double perovskite Sr2NiIrO6 (space group P21/c, no. 14) by r²SCAN+U => net magnetic moment 0.00 μB per atom
Cu2CdSiSe4 (space group Pmn21, no. 31) by DFT-r2SCAN => net magnetic moment 0.00 μB per atom
SmIrIn (space group P-62m, no. 189) by DFT-r2SCAN (remark: 4f moments left out) => net magnetic moment 0.00 μB per atom
HfIrPd2 (space group P4/mmm, no. 123) by DFT-r2SCAN => net magnetic moment 0.00 μB per atom
VFeH (space group Pmma, no. 51) by DFT-r2SCAN => net magnetic moment 0.00 μB per atom
potassium beryllium phosphate (space group P63, no. 173) by DFT-PBE => net magnetic moment 0.00 μB per atom
BaAg3(PO4)2 (space group P-1, no. 2) by DFT-r2SCAN (remark: the magnetic order is undecided) => net magnetic moment 0.00 μB per atom
barite-type barium selenate by r²SCANh => net magnetic moment 0.00 μB per atom